DFT results

CsAl(SO4)2 (space group P-3m1), electrons
functional: HSE06 with spin–orbit coupling
thermopower at 600 K for a doping level of 1e+18 cm⁻³: -497 uV/K
thermopower at 600 K for a doping level of 1e+19 cm⁻³: -301 uV/K
thermopower at 600 K for a doping level of 1e+20 cm⁻³: -126 uV/K

AgIn2F7 (space group R-3m)
functional: DFT (r2SCAN)
Frohlich constant for electrons: 3.07
polaron binding energy E_pol (electron): 142 meV
polaron-renormalized electron effective mass: 0.81 m₀
mean energy of the longitudinal polar phonons: 44 meV

Rb3Sc(OH)6 (space group R-3c)
functional: DFT (r2SCAN)
remark: has imaginary modes
largest imaginary phonon frequency: -82 cm-1
highest phonon frequency ω_max: 3808 cm-1
frequency of the highest longitudinal optical (LO) mode at the Γ point: 3808 cm-1

Y6RhO12 (space group R-3), 300 K
functional: DFT (r2SCAN)
100 × F_cubic/F_harmonic at classical thermal displacements: 15
Γ_4ph as a percentage of Γ_total for heat-carrying phonons: 8
Wigner coherence term as a percentage of total κL: 12

Rb2MnH5 (space group P4/mmm)
functional: DFT (r2SCAN)
first-neighbor distance r(Mn–H): 1.70 Å
first-neighbor distance r(Rb–H): 2.96 Å

MnFe3O5 (space group Cmcm)
functional: r2SCAN+U and HSE06
wavenumber of the most intense infrared band: 299 cm-1
integrated intensity of the strongest infrared absorption band: 1780 km/mol
total integrated IR intensity: 7886 km/mol
wavenumber of the highest-lying longitudinal polar phonon: 647 cm-1

Sr2Sc2O5 (space group C2/m)
functional: DFT (r2SCAN)
first-neighbor distance r(Sc–O): 1.95 Å
first-neighbor distance r(Sr–O): 2.47 Å

CuCoAlO4 (space group P4122), 600 K
functional: r2SCAN+U
50% thermal conductivity accumulation frequency: 83 cm-1
90% thermal conductivity accumulation frequency: 146 cm-1